Simulation summary

According to DFT (LDA), Sn2LaLiO6 (R3) (remark: doubtful: it includes the strain energy of another functional's geometry) has an E_form of -2.4 eV per atom. At the r²SCAN+SOC level, InB3N2Sb2 (P-4m2) shows an E_form of 0.5 eV per atom. At the DFT-PBEsol level, K2SiGeH6 (Pm) shows an E_form of -0.1 eV per atom. According to AM05, Mg3GaO (Pm-3m) has an E_form of -1.0 eV per atom.